First-principles data

crystal, symmetry, method, result
Rh2IrInB, P4/mmm, r2SCAN meta-GGA, compression modulus 228 GPa
C16H24N6O10, P-1, r²SCAN+rVV10, DOS effective mass md* of the conduction band 10 m₀; conduction band effective density of states Nc at room temperature 7.9e+20 per cm³; energy separation between the two lowest conduction bands 0.02 eV; mh 7.3 m₀; DOS effective mass m*_DOS (holes) 6.7 m₀; Nv at room temperature 4.4e+20 per cm³